r2SCAN+rVV10 predicts that perovskite-type BLuRh3 has a density of 11.67 g/cm³, an energy above competing phases of -51 meV/atom, a cohesive energy of 6.52 eV/atom and a states at Fermi level of 0.63 per eV per atom.
DFT (r2SCAN) predicts that Co2AlSi in Fm-3m has a computed band gap of 0.00 eV.
DFT (r2SCAN) gives CsTa2O5(OH) in Cc a magnetic moment of 0.00 μB per atom.
G0W0@r2SCAN gives Na2O3Ti in P21/c (gap: G0W0) a computed least direct gap by G0W0, before the exciton of 6.41 eV.
r2SCAN+rVV10 gives Cs2LuBrF4 in P4/mmm a density of 5.00 g/cm³ and a cohesive energy of 4.85 eV/atom.
DFT (r2SCAN) predicts that CdP2Sn2 in I41/amd has a computed band gap of 0.00 eV.
DFT (r2SCAN) predicts that Mg3Rh5B2 in P4/mbm has a density of 7.78 g/cm³, an energy above competing phases of -35 meV/atom, a cohesive energy of 5.07 eV/atom and a states at Fermi level of 0.29 per eV per atom.
HSE06+D3 gives ordered Sn0.5Si0.5 in P63mc a static dielectric constant of 12.9.
r2SCAN+rVV10 predicts that BaO6SnTi2 in R3m has a volume of 12.7 Å³ per atom.
r2SCAN+rVV10 gives Br2H3NSn in Cm a magnetic moment of 0.00 μB per atom.
r2SCAN+rVV10 predicts that Cl6OTeW in C2 has a density of 3.85 g/cm³, an energy above competing phases of 67 meV/atom and a cohesive energy of 3.52 eV/atom.
DFT (r2SCAN) predicts that Pt3CuAl8 in P4/mmm has a share of sunlight that a flat surface absorbs of 21 %, a plasmonic quality −ε1/ε2 at 532 nm of 1.89, a reflectance at 532 nm of 74 %, a transmittance of daylight through a film 10 nm thick of 54 % and a contrast of the reflectance between polarisations at 532 nm of 11 points.
DFT (r2SCAN) gives palladium monogermanide in P213 a mean absorption of a small sphere in water from 700 to 1350 nm of 3.5 μm² per μm³ and a mean absorption of a small sphere in water from 400 to 700 nm of 12.6 μm² per μm³.
DFT (r2SCAN) gives LiPd in R-3m a formation energy of -0.41 eV per atom.
DD-r2SCANH with spin-orbit coupling gives K3PdF5 in Pnma a computed band gap of 7.28 eV.
DFT-PBE gives H4O2Y3 in I4/mmm a volume of 12.9 Å³ per atom.